DFT results

Fe2Ni3 (#12), (11-2) surface plane / r2SCAN / workfunction 4.96 eV
C15 ScFe2, (331) surface plane / r2SCAN / workfunction 3.47 eV